DFT results

According to r²SCAN, orthorhombic La3Pd5Al6 in Pmmn has a formation energy of -0.8 eV/atom. According to r²SCAN+rVV10, rhombohedral K4Y3ScTe8 in R-3m has a formation energy of -1.6 eV/atom. According to r²SCAN, rhombohedral K6NpO6 in R-3 has a formation energy of -2.1 eV/atom. According to r²SCAN, cubic Cs2PbCdF6 in Fm-3m has a formation energy of -2.7 eV/atom.